{"compound": "CaInSI", "space_group": "R3m", "method": "r2SCAN+rVV10", "volume [Å³ per atom]": 31.4}
{"compound": "VRu3", "space_group": "P63/mmc, No. 194", "method": "DFT-r2SCAN", "energy of formation [eV per atom]": -0.12}